crystal	space group	case	theory	remark	result
TiAsPS6	R3	-	optB88-vdW	-	atomic volume 23.2 A^3/atom
CaNiGe	P4/nmm	-	DFT-PBEsol	-	atomic volume 18.7 A^3/atom
CaCdBr2	R-3m	-	WC	without LO-TO splitting	highest-frequency Γ mode without LO–TO splitting 257 1/cm
ScAlN2	P-4m2	at 2 GPa	DFT (LDA)	-	calculated direct gap E_g,dir 2.795 eV
GeSiS4	I-4	-	DFT-PBEsol	-	c33 44.15 GPa; c44 28.75 GPa; VRH Poisson's ratio 0.218; v_L (polycrystal) 4.057 km s⁻¹; speed of sound (shear waves, polycrystal) 2.436 km s⁻¹; Debye temperature Θ_D from the average sound velocity 284.1 K
YTiNi4Ga2	P-6m2	on the lattice of YScNi4Ga2	DFT-PBEsol	-	basal-plane resistivity due to electron-phonon scattering at 300 K 27.94 μΩ cm; e-ph resistivity at 300 K (I ∥ c) 83.68 μΩ cm; electron-phonon coupling strength λ 0.471; electronic MFP λ_e (T = 300 K) 3.687 nm
Pd5SnSe2	I4/mmm	-1.5% biaxial strain in the (001) plane	rVV10	-	softest optical mode frequency at q = 0 (negative if unstable) 58.89 1/cm
In2SnGeSe4	P2/m	-	DFT-r2SCAN	-	bulk modulus 57 GPa
YRhAu2	I4/mmm	-	DFT-HSE06	-	atomic volume 18.1 A^3/atom
CdHgZn2Te4	Amm2	-	Stillinger-Weber (force field)	-	atomic volume 31.0 A^3/atom
Ag5Sn	R32	-	PET-MAD-S 1.6 (machine-learned potential)	-	c44 24.75 GPa; VRH Poisson's ratio 0.367; v_L (polycrystal) 3.435 km s⁻¹; speed of sound (shear waves, polycrystal) 1.573 km s⁻¹; Debye temperature Θ_D from the average sound velocity 200.3 K
MgInCu3Ag	R3m	-	WC	-	near-Fermi-level density of states (DOS, window half-width ≈ 0.2 eV) 0.424 states/eV per atom